perovskite TmMnO₃ / r2SCAN+U / electron occupation of the 5d subshell per thulium atom: 1.2 / mean energy of the filled thulium 5d states measured from the valence band edge: -4.55 eV / electron occupation of the 3d subshell per manganese atom: 4.9 / mean energy of the filled manganese 3d states measured from the valence band edge: -4.31 eV / electron occupation of the 2p subshell per oxygen atom: 5.0 / mean energy of the filled oxygen 2p states measured from the valence band edge: -3.97 eV
La4RuAg in C2/c / r²SCAN / electron occupation of the 4d subshell per silver atom: 9.7 / occupied Ag 4d band centre relative to EF: -5.27 eV
triclinic ZnVP₂O₇ in #2 / r2SCAN+U / electron occupation of the 2p subshell per oxygen atom: 4.9 / mean energy of the filled oxygen 2p states measured from the valence band edge: -6.02 eV
monoclinic CoSi in #12 / r²SCAN / electron occupation of the 3d subshell per cobalt atom: 8.1 / occupied Co 3d band centre relative to EF: -2.75 eV / electron occupation of the 3p subshell per silicon atom: 2.8 / occupied Si 3p band centre relative to EF: -5.88 eV
triclinic ZrSe₂IBr in #2 / r2SCAN+rVV10 / electron occupation of the 4d subshell per zirconium atom: 2.7 / electron occupation of the 4p subshell per selenium atom: 4.2 / mean energy of the filled selenium 4p states measured from the valence band edge: -2.83 eV / electron occupation of the 5p subshell per iodine atom: 5.3 / mean energy of the filled iodine 5p states measured from the valence band edge: -2.02 eV / electron occupation of the 4p subshell per bromine atom: 5.3
monoclinic Y₂Bi₂O₇ in #8 / r²SCAN / electron occupation of the 2p subshell per oxygen atom: 4.9 / mean energy of the filled oxygen 2p states measured from the valence band edge: -1.95 eV
orthorhombic TiSn₇O₁₆ in #71 / r²SCAN / electron occupation of the 3d subshell per titanium atom: 1.9 / mean energy of the filled titanium 3d states measured from the valence band edge: -3.23 eV / electron occupation of the 5s subshell per tin atom: 0.6 / mean energy of the filled tin 5s states measured from the valence band edge: -6.70 eV / electron occupation of the 5p subshell per tin atom: 0.9 / mean energy of the filled tin 5p states measured from the valence band edge: -4.00 eV
cubic ScHfRuRh in #216 / r²SCAN / electron occupation of the 4d subshell per rhodium atom: 8.3 / occupied Rh 4d band centre relative to EF: -3.35 eV
triclinic Cs₂Pd(SO₄)₂ in #2 / r²SCAN / electron occupation of the 5p subshell per cesium atom: 6.0 / mean energy of the filled cesium 5p states measured from the valence band edge: -6.49 eV / electron occupation of the 4d subshell per palladium atom: 8.6 / mean energy of the filled palladium 4d states measured from the valence band edge: -1.23 eV / electron occupation of the 3p subshell per sulfur atom: 1.2 / mean energy of the filled sulfur 3p states measured from the valence band edge: -6.72 eV
monoclinic Lu₂Ti₄O₁₁ in #15 / r²SCAN / electron occupation of the 5d subshell per lutetium atom: 1.1 / mean energy of the filled lutetium 5d states measured from the valence band edge: -2.62 eV / electron occupation of the 4f subshell per lutetium atom: 14 / mean energy of the filled lutetium 4f states measured from the valence band edge: -1.49 eV / electron occupation of the 3d subshell per titanium atom: 2.0 / mean energy of the filled titanium 3d states measured from the valence band edge: -2.84 eV
hexagonal Ti₄SnC₂Te in #187 / r²SCAN / electron occupation of the 2p subshell per carbon atom: 3.4 / occupied C 2p band centre relative to EF: -3.62 eV / electron occupation of the 5s subshell per tellurium atom: 1.7 / occupied Te 5s band centre relative to EF: -12.84 eV / electron occupation of the 5p subshell per tellurium atom: 4.4 / occupied Te 5p band centre relative to EF: -4.62 eV
hexagonal CaScB₄ in #191 / r²SCAN / electron occupation of the 3d subshell per scandium atom: 1.8 / occupied Sc 3d band centre relative to EF: -2.79 eV / electron occupation of the 2p subshell per boron atom: 2.7 / occupied B 2p band centre relative to EF: -3.15 eV
orthorhombic Cs₄Os₂OCl₁₀ in #61 / r2SCAN+rVV10 / electron occupation of the 3p subshell per chlorine atom: 5.5 / mean energy of the filled chlorine 3p states measured from the valence band edge: -2.86 eV
tetragonal Ti₄CuZn₅ in #123 / r²SCAN / electron occupation of the 3d subshell per titanium atom: 3.2 / occupied Ti 3d band centre relative to EF: -1.46 eV / electron occupation of the 3d subshell per copper atom: 9.8 / occupied Cu 3d band centre relative to EF: -3.16 eV / electron occupation of the 3d subshell per zinc atom: 9.9 / occupied Zn 3d band centre relative to EF: -7.28 eV
Ba2Pd2Sn in Fdd2 / r²SCAN / electron occupation of the 5p subshell per barium atom: 6.0 / occupied Ba 5p band centre relative to EF: -14.23 eV / electron occupation of the 4d subshell per palladium atom: 9.6 / occupied Pd 4d band centre relative to EF: -2.95 eV / electron occupation of the 5s subshell per tin atom: 1.6 / occupied Sn 5s band centre relative to EF: -7.57 eV
Ti3PdPt2Zn2Al in Amm2 / r²SCAN / electron occupation of the 3d subshell per zinc atom: 9.9 / occupied Zn 3d band centre relative to EF: -7.44 eV / electron occupation of the 3p subshell per aluminum atom: 2.5 / occupied Al 3p band centre relative to EF: -3.43 eV
monoclinic Y₂NiPd in #11 / r²SCAN / electron occupation of the 4d subshell per yttrium atom: 2.0 / occupied Y 4d band centre relative to EF: -2.05 eV / electron occupation of the 3d subshell per nickel atom: 8.9 / occupied Ni 3d band centre relative to EF: -1.74 eV / electron occupation of the 4d subshell per palladium atom: 9.3 / occupied Pd 4d band centre relative to EF: -3.48 eV
triclinic C₈H₆BrN in #2 / r2SCAN+rVV10 / electron occupation of the 2p subshell per carbon atom: 2.7 / mean energy of the filled carbon 2p states measured from the valence band edge: -4.30 eV / electron occupation of the 1s subshell per hydrogen atom: 0.7 / mean energy of the filled hydrogen 1s states measured from the valence band edge: -4.86 eV / electron occupation of the 2p subshell per nitrogen atom: 3.5 / mean energy of the filled nitrogen 2p states measured from the valence band edge: -2.94 eV
α-Sr₃(PO₄)₂ in #166 / r²SCAN / electron occupation of the 3p subshell per phosphorus atom: 1.0 / mean energy of the filled phosphorus 3p states measured from the valence band edge: -4.67 eV / electron occupation of the 2p subshell per oxygen atom: 5.1 / mean energy of the filled oxygen 2p states measured from the valence band edge: -2.33 eV
K2AgNbTe4 in Fddd / r2SCAN+rVV10 / electron occupation of the 5s subshell per tellurium atom: 1.8 / mean energy of the filled tellurium 5s states measured from the valence band edge: -10.49 eV / electron occupation of the 5p subshell per tellurium atom: 4.6 / mean energy of the filled tellurium 5p states measured from the valence band edge: -1.89 eV
hexagonal BaPtBi in #187 / r2SCAN+rVV10 / electron occupation of the 5p subshell per barium atom: 6.0 / occupied Ba 5p band centre relative to EF: -13.40 eV / electron occupation of the 5d subshell per platinum atom: 9.3 / occupied Pt 5d band centre relative to EF: -2.52 eV / electron occupation of the 6s subshell per bismuth atom: 1.8 / occupied Bi 6s band centre relative to EF: -10.82 eV
TlInI2 in Amm2 / r2SCAN+rVV10 / electron occupation of the 6s subshell per thallium atom: 1.9 / mean energy of the filled thallium 6s states measured from the valence band edge: -4.63 eV / electron occupation of the 6p subshell per thallium atom: 1.0 / electron occupation of the 5s subshell per indium atom: 1.8 / mean energy of the filled indium 5s states measured from the valence band edge: -3.03 eV / electron occupation of the 5p subshell per indium atom: 1.1
triclinic AgCu₂RuF₈ in #2 / r2SCAN+U / electron occupation of the 4d subshell per silver atom: 9.9 / mean energy of the filled silver 4d states measured from the valence band edge: -1.36 eV / electron occupation of the 3d subshell per copper atom: 9.2 / mean energy of the filled copper 3d states measured from the valence band edge: -4.49 eV / electron occupation of the 4d subshell per ruthenium atom: 5.9 / mean energy of the filled ruthenium 4d states measured from the valence band edge: -2.54 eV
Ba3Hf2MoO9 in C2/m / r2SCAN+U / electron occupation of the 2p subshell per oxygen atom: 5.1 / mean energy of the filled oxygen 2p states measured from the valence band edge: -3.25 eV